First-principles data

ordered Mg₀.₂Zn₀.₈O [R3m], Ga(Zn) (site 3 of 4), substituted fraction x = 1/12 by r2SCAN meta-GGA → calculated largest spacing between adjacent energy levels near the Fermi level 1.110 eV, calculated electronic gap between occupied and empty levels 0.000 eV [lab value: Mg0.2Zn0.8O (alloy, wurtzite, P63mc): optical gap = 3.75 eV (film, 300 K, nominal composition, Mg fraction 0.1725 by EDX, Tauc plot of absorption)]
beta-silicon nitride, V(N)⁰ (site 1 of 2), supercell of 28 atoms by DFT (PBE) → calculated largest spacing between adjacent energy levels near the Fermi level 2.216 eV, calculated electronic gap between occupied and empty levels 0.000 eV [lab value: undoped Si3N4 (c (cubic), Fd-3m): band gap = 4.8 eV]
Al₄PAs₂Sb [P-42m] by DFT (PBE) → calculated largest spacing between adjacent energy levels near the Fermi level 0.647 eV, calculated electronic gap between occupied and empty levels 0.647 eV
AsPS₃ [P2₁/c], V(P)⁰, supercell of 40 atoms by B3LYP (remark: doubtful) → calculated largest spacing between adjacent energy levels near the Fermi level 1.483 eV
ordered Hf₀.₅Zr₀.₅Br₄ [P2], Se(Br) (site 2 of 4), substituted fraction x = 1/32 by PBE0@PBE (remark: doubtful) → calculated largest spacing between adjacent energy levels near the Fermi level 2.111 eV
SbInSeTe₂, Te(Se)⁰ in a sheet, supercell of 35 atoms by DFT-LDA → calculated largest spacing between adjacent energy levels near the Fermi level 0.390 eV, calculated electronic gap between occupied and empty levels 0.390 eV
MoWS₃Se [Cm] by HSE06 hybrid DFT → calculated largest spacing between adjacent energy levels near the Fermi level 1.333 eV, calculated electronic gap between occupied and empty levels 1.333 eV
CdZn4O5 [Cm], neutral O vacancy (site 4 of 5), 30-atom cell by HSE06@PBE → calculated largest spacing between adjacent energy levels near the Fermi level 1.471 eV, calculated electronic gap between occupied and empty levels 1.471 eV
ZnCd₂S₃ [Imm2] by PBEsol0 → calculated largest spacing between adjacent energy levels near the Fermi level 2.885 eV, calculated electronic gap between occupied and empty levels 2.885 eV
InScSi₂O₇ [C2], Scᵢ⁰, supercell of 33 atoms by HSE06+D3(BJ) → calculated largest spacing between adjacent energy levels near the Fermi level 2.889 eV, calculated electronic gap between occupied and empty levels 1.669 eV, total spin magnetic moment of the cell 1 Bohr magnetons, highest spin moment of any atom 0.273 Bohr magnetons
ordered Sn₀.₅Si₀.₅C [R3m] by DFT (PBEsol) → calculated largest spacing between adjacent energy levels near the Fermi level 0.896 eV, calculated electronic gap between occupied and empty levels 0.896 eV
zinc-blende ZnS [F-43m] by DFT-LDA → calculated largest spacing between adjacent energy levels near the Fermi level 1.935 eV, calculated electronic gap between occupied and empty levels 1.935 eV [lab value: band gap = 3.6 eV (sphalerite)]